The (110) surface of AgZn4 (space group C2/m) (10.5 Å slab) was studied in r2SCAN, where its E_surf equals 0.83 J/m².
Within MACE-MPA-0 (machine-learned potential), the (001) surface of Au2GeBi2 (space group P-1) (9.0 Å slab) is found to have an E_surf of 0.42 J/m².
The (11-20) surface of Al2C (space group P63/mmc) (9.3 Å film) was studied in PBEsol, where its E_surf equals 1.77 J/m².
The (101) surface of Mn2Co4Ga2C (space group I4/mmm) (8.4 Å slab) was studied in r2SCAN (remark: doubtful), where its E_surf equals 1.98 J/m².